Calculated properties

r2SCAN+rVV10 gives the reaction Si-N + H2 → Si-H + H-N of one molecule with one Si-N bond in amorphous Hf2Si2O5N2 (at one 1.68 Å bond picked as typical, with the attacked Si bonded to 2 O and 2 N, and the leaving N to 2 Si and 1 Hf at angles of 126° and 134° to the bond) (remark: a learned potential made the glass; the attacked bond doesn't fully break; a higher saddle may lie on the way) a ZPE correction to the TS energy (relative to the gas-phase molecule and the empty glass) of 0.15 eV. r2SCAN+rVV10 predicts that the reaction Si-O + HBr → Si-Br + H-O of one molecule with one Si-O bond in B- and P-doped silica glass with B:P:Si = 3:2:14 (simulated as Si28B6P4O75) (one scissile bond of 1.62 Å selected for a low-lying transition state, with 4 O around the target Si and 2 Si around the leaving O, whose other bond is at 137° to it) (remark: the glass is a bond-switching model; rough, as the saddle's unstable mode wasn't resolved) has a ZPE correction to the TS energy (relative to the gas-phase molecule and the empty glass) of 0.14 eV. r2SCAN+rVV10 gives the ligand transfer O* + MoF6 → O-MoF5* + F*, which hands F to a top Ti atom (originally bonded to 5 O) on bare rutile-phase TiO2(110) slab (surface unit cell of 1.15 nm²) (remark: sensitive to the slab's thickness) a ZPE(TS) − ZPE(separated reactants) of 0.03 eV and a ZPVE correction to ΔE_rxn (product relative to separated reactants) of 0.01 eV. r2SCAN+rVV10 predicts that the reaction Si-O + CH3OH → Si-OCH3 + H-O of one molecule with one Si-O bond in amorphous phase of Si2N2O (attack on Si bonded to 3 O and 1 N, cleaving one 1.63 Å bond to O that bridges 2 Si at 122°, site chosen for low TS energy) (remark: a learned potential made the glass; the attacked bond doesn't fully break) has a ZPE correction to the TS energy (relative to the gas-phase molecule and the empty glass) of -0.02 eV and a ZPVE contribution to the reaction energy ΔEr (w.r.t. the gas-phase reactant and guest-free glass) of 0.11 eV. r2SCAN+rVV10 predicts that the reaction Sn-O + NH3 → Sn-NH2 + H-O of one molecule with one Sn-O bond in amorphous ZnSnO3 (at one 2.03 Å bond picked as typical, with the attacked Sn bonded to 6 O, and the leaving O to 1 Zn and 2 Sn at angles of 106° and 128° to the bond) (remark: a learned potential made the glass; other bonds change too; rough, as the saddle's unstable mode wasn't resolved; the energy may include a settling of the glass; a higher saddle may lie on the way) has a ZPE correction to the TS energy (relative to the gas-phase molecule and the empty glass) of 0.10 eV. r2SCAN+rVV10 predicts that the reaction Si-O + HBr → Si-Br + H-O of one molecule with one Si-O bond in Si30C10O55H30 model of organosilicate glass (SiCOH) with a methyl-to-silicon ratio of 1:3 (one typical bond, r = 1.63 Å, θ(Si–O–Si) = 144°, nearest neighbors of attacked Si: 3 O and 1 C, of leaving O: 2 Si) (remark: the glass is a bond-switching model; the attacked bond doesn't fully break; a higher saddle may lie on the way) has a ZPE correction to the TS energy (relative to the gas-phase molecule and the empty glass) of 0.12 eV. r2SCAN+rVV10 predicts that the etch step (*O)3SiF + HF(g) + H2O(g) → (*O)2SiF2 + *OH + H2O(g) (HF breaking the Si-O back bond, with H2O as the proton's relay) on low-cristobalite SiO2(101) with 4.9 NH2 per square nanometre (1.63 nm² supercell) (remark: the surface is metastable, as it has a lower form) has a ZPE correction to ETS (referenced to the separated reactants) of 0.21 eV and a ZPE(separated products) − ZPE(separated reactants) of 0.10 eV. r2SCAN+rVV10 predicts that the reaction Si-O + CH3OH → Si-OCH3 + H-O of one molecule with one Si-O bond in amorphous Zn2SiO4 (at one 1.66 Å bond picked as typical, with the attacked Si bonded to 4 O, and the leaving O to 2 Si and 1 Zn at angles of 120° and 121° to the bond) (remark: a learned potential made the glass; other bonds change too; includes a lasting rearrangement of the glass; a higher saddle may lie on the way) has a ZPE correction to the TS energy (relative to the gas-phase molecule and the empty glass) of 0.10 eV. r2SCAN+rVV10 predicts that the reaction P-O + H2S → P-SH + H-O of one molecule with one P-O bond in Si32P4O74 supercell representing PSG with Si/P = 8 (single representative site, bond length 1.56 Å, bond angle 153° at the leaving O, nearest neighbors 4 O for the attacked P and 1 P and 1 Si for the leaving O) (remark: the glass is a bond-switching model; other bonds change too; the highest of 2 saddles; a higher saddle may lie on the way) has a ZPE correction to the TS energy (relative to the gas-phase molecule and the empty glass) of 0.10 eV. r2SCAN+rVV10 gives the reaction Ga-O + NH3 → Ga-NH2 + H-O of one molecule with one Ga-O bond in amorphous InGaZnO4 (at one 1.84 Å bond picked as typical, with the attacked Ga bonded to 4 O, and the leaving O to 2 Ga and 1 Zn at angles of 111° and 113° to the bond) (remark: a learned potential made the glass; other bonds change too; the attacked bond doesn't fully break) a ZPE correction to the TS energy (relative to the gas-phase molecule and the empty glass) of 0.04 eV and a ZPVE contribution to the reaction energy ΔEr (w.r.t. the gas-phase reactant and guest-free glass) of 0.14 eV.